Q: What does HSE06 give for Ti_{Hf} in hafnium silicate (I4₁/amd) (charge -2, spin 1, about Cs symmetry, nucleus: Ti with 8 O at 2.12 to 2.71 Å, part of the defect and with the most spin) (remark: transition-metal guests' couplings missed their lab check; much of the isotropic part may be the PAW potential's error; the orbital term is left out, and may be large)?
A: The ⁴⁷Ti hyperfine matrix eigenvalue with the smallest absolute value is 35.1 MHz, the intermediate-magnitude principal value of the ⁴⁷Ti hyperfine tensor is 48.7 MHz, the ⁴⁷Ti principal hyperfine coupling constant (largest in magnitude) is 49.9 MHz and the core-polarization contribution to the ⁴⁷Ti isotropic hyperfine coupling is 55.4 MHz.